formula, symmetry, case, method, remark, result, lab value
rhombohedral TlCu2InCl6, "R-3, #148", "ε_[11-20] = -2.25%, uniaxial", DFT-HSE06, -, theoretical band gap 2.88 eV, -
AlB2-type TiB2, P6/mmm, +3.38% shear strain between [1-100] and [11-20], r2SCAN+rVV10, -, density of states within about 0.2 eV of the Fermi level 0.126 states/eV per atom; energy relative to the unstrained cell 9.331 meV/atom; shear stress 10.43 GPa, -
K3Na2AuO2Te, P-4m2, -, DFT-PBEsol, -, formation energy -1.02 eV per atom, -
K2TaNbO6, Cm, "+2% uniaxial strain along [001], other dimensions held", DFT-HSE06, -, theoretical band gap 3.47 eV, unstrained KTa0.5Nb0.5O3 (alloy): band gap 3.6 eV
tetragonal In5CN4, "I4/m, #87", +1.5% isotropic strain within the (110) plane, CHGNet 0.3.0 (machine-learned potential), -, "energy relative to the unstrained cell 2.435 meV/atom; mean in-plane stress, positive in tension 1.922 GPa", -
MgMnSe2, P-4m2, at 3 GPa, QSGW, -, theoretical band gap 3.45 eV, -
tetragonal Ag9Cu, "P4/m, #83", +3% biaxial (100) strain at constant perpendicular cell length, DFT-r2SCAN, -, mean distance to the nearest neighbour 2.860 Å; shortest distance from Ag to its first shell of neighbours 2.841 Å; longest distance from Ag to its first shell of neighbours 3.013 Å, -
MoSi, P213, -, PBEsol+DMFT, -, largest lasting moment of a d shell in the paramagnet 0.119 μB; largest instantaneous moment of a d shell 1.743 μB; mass enhancement of the quasiparticles 1.122, -
Gd3Cd7, Cmmm, -, HSEsol, -, theoretical band gap 0.00 eV, -
trigonal W2MoCo2Si4, "P3m1, #156", -, PET-OMat-S (machine-learned potential), -, formation energy 0.02 eV per atom, -
Zn2PbSe4, I-4, -, mBJ, -, hole mass (harmonic mean over directions) 0.310 m_e, -
rhombohedral CaTlInPbCl6, "R3, #146", -, DFT-r2SCAN, -, formation energy -1.64 eV per atom, -
tetragonal MgMn4Se2Te3, "I-4m2, #119", -, MACE-MPA-0 (machine-learned potential), -, formation energy -0.40 eV per atom, -
hexagonal Ti4AuAsP2, "P-6m2, #187", -, DFT (LDA), -, theoretical band gap 0.00 eV, -
rhombohedral ordered Sn0.6Si0.4, "R-3m, #166", -2% isotropic strain within the (0001) plane, GFN1-xTB (tight binding), -, volume 28.1 Å³ per atom, -
monoclinic Zr4Pt4SnGeSi2, "Pm, #6", "ε_[001] = +2.4%, uniaxial", DFT-r2SCAN, doubtful, electron effective mass 1.10 electron masses, -
cubic K3TeO4F, "P-43m, #215", -, optB88-vdW, -, theoretical band gap 3.14 eV, -
monoclinic LuBi3Mo4N12, "C2, #5", -, PET-OMAD-S (machine-learned potential), -, volume 15.1 Å³ per atom, -
rhombohedral NaBrF2, "R-3m, #166", -, DFT (LDA), -, theoretical band gap 1.40 eV, -
In2WO6, I-42m, -, DFT-r2SCAN, -, elastic Debye temperature 374.7 K, -
orthorhombic BaNi2Ga5, "Immm, #71", -, DFT-HSE06, -, formation energy -0.47 eV per atom, -
tetragonal Hf4FeIr3, "I4/mmm, #139", -, DFT-PBEsol, -, magnetic moment 0.15 μB per atom, -
trigonal WNb3C2N2, "P3m1, #156", -, DFT-HSE06, -, lowest optical phonon at the zone centre (negative if imaginary) 116.9 cm⁻¹, -
trigonal Na2BeGeAs2, "P3m1, #156", -, DFT-r2SCAN, -, electron effective mass 0.36 electron masses, -